DFT results

## LiSbOS in R3m
SevenNet-l3i5 (machine-learned potential) results
lowest optical phonon at the zone centre (negative if imaginary): -169.2 cm⁻¹

## ordered Mg$_{0.2}$Cd$_{0.2}$Hg$_{0.6}$Se in Imm2
r²SCAN results
lowest optical phonon at the zone centre (negative if imaginary): 17.33 cm⁻¹

## zinc-blende Si$_{0.5}$Ge$_{0.5}$, +1.5% biaxial strain in the (001) plane, other dimensions held
Tersoff (force field) results
lowest optical phonon at the zone centre (negative if imaginary): 426.9 cm⁻¹

## CoNiSi4 in P4/mmm, -2% uniaxial strain along [001]
PBE results
lowest optical phonon at the zone centre (negative if imaginary): 167.5 cm⁻¹

## ordered GaP$_{0.5}$Sb$_{0.5}$ in R3m
PET-MAD-S 1.6 (machine-learned potential) results
lowest optical phonon at the zone centre (negative if imaginary): 61.14 cm⁻¹

## CuZnO2 in P4/nmm
MACE-MPA-0 (machine-learned potential) results
lowest optical phonon at the zone centre (negative if imaginary): -91.34 cm⁻¹

## TaW in Cmmm
r²SCAN results
lowest optical phonon at the zone centre (negative if imaginary): 143.1 cm⁻¹

## NaAgCl2 in P4/mmm
PBE results
lowest optical phonon at the zone centre (negative if imaginary): 49.66 cm⁻¹
mean electronic relative permittivity: 3.708
long-wavelength refractive index (mean over directions): 1.926
birefringence (extraordinary less ordinary index): 0.006

## MnFePdCo in P4mm
PET-OMat-S (machine-learned potential) results
lowest optical phonon at the zone centre (negative if imaginary): 128.5 cm⁻¹

## ordered Ti$_{3}$Ga$_{0.5}$Al$_{0.5}$C in P4/mmm
PET-OMat-S (machine-learned potential) results
lowest optical phonon at the zone centre (negative if imaginary): 148.7 cm⁻¹

## HfSeTe, sheet, +1.2% biaxial strain in its plane
PBE results
lowest optical phonon at the zone centre (negative if imaginary): 68.74 cm⁻¹

## D022 titanium trialuminide
r²SCAN results
lowest optical phonon at the zone centre (negative if imaginary): 206.4 cm⁻¹

## SnWS$_{2}$Se$_{2}$ in P3m1
rVV10 results
lowest optical phonon at the zone centre (negative if imaginary): 24.88 cm⁻¹

## AuZn3 in Pm-3m
PBE results
lowest optical phonon at the zone centre (negative if imaginary): 90.88 cm⁻¹

## Ga$_{2}$AlAs$_{3}$ in Imm2
PET-OMAD-S (machine-learned potential) results
lowest optical phonon at the zone centre (negative if imaginary): 72.05 cm⁻¹

## GeZr2SiO8 in Cmm2
PBE results
lowest optical phonon at the zone centre (negative if imaginary): 29.78 cm⁻¹
mean electronic relative permittivity: 4.816
long-wavelength refractive index (mean over directions): 2.195

## stannite-type copper cadmium tin selenide, -2.4% biaxial strain in the (001) plane, other dimensions held
PET-OMAD-S (machine-learned potential) results
lowest optical phonon at the zone centre (negative if imaginary): 36.56 cm⁻¹

## Pb$_{3}$Ti$_{2}$ZrO$_{9}$ in P4/mmm
MACE-MPA-0 (machine-learned potential) results
lowest optical phonon at the zone centre (negative if imaginary): -211.4 cm⁻¹

## La$_{2}$PN in P4/mmm
PET-OMat-S (machine-learned potential) results
lowest optical phonon at the zone centre (negative if imaginary): -201.1 cm⁻¹

## germanium carbide in P3m1, -4.5% biaxial strain in the (0001) plane
PBEsol results
lowest optical phonon at the zone centre (negative if imaginary): 101.1 cm⁻¹

## TaWCN in Cm
PET-OMAD-S (machine-learned potential) results
lowest optical phonon at the zone centre (negative if imaginary): 194.6 cm⁻¹

## bromellite (beryllium oxide), +1.6% biaxial strain in the (10-10) plane
Tersoff (force field) results
lowest optical phonon at the zone centre (negative if imaginary): 396.2 cm⁻¹

## Na$_{2}$CdSe$_{2}$O$_{6}$ in R$\bar{3}$m
MACE-MPA-0 (machine-learned potential) results
lowest optical phonon at the zone centre (negative if imaginary): -131.0 cm⁻¹

## ordered Ge$_{0.25}$Si$_{0.75}$ in P$\bar{4}$m2
PET-OMat-S (machine-learned potential) results
lowest optical phonon at the zone centre (negative if imaginary): 127.9 cm⁻¹